Simulation summary

lanthanum tin germanide (LaSn₂Ge₂) (space group #164) by DFT-PBE => near-Fermi-level density of states (DOS, window half-width ≈ 0.2 eV) 0.576 states/eV per atom
lead iron bismuth oxide (Pb₂FeBiO₆) (space group #225), at a pressure of 7.5 GPa by LDA+U (remark: not the ground state) => near-Fermi-level density of states (DOS, window half-width ≈ 0.2 eV) 0.197 states/eV per atom, spin polarisation near the Fermi level 19.56 %, largest atomic spin magnetic moment 3.320 μ_B
CrW₃C₂N₂ (space group #42), (001)-plane biaxial strain: +2.4%, cell clamped out of plane by DFT-PBEsol => near-Fermi-level density of states (DOS, window half-width ≈ 0.2 eV) 0.413 states/eV per atom, average in-plane normal stress (+ tensile, − compressive) 21.94 GPa
ZrWN2 (space group P-3m1) by DFT-PBEsol => near-Fermi-level density of states (DOS, window half-width ≈ 0.2 eV) 0.293 states/eV per atom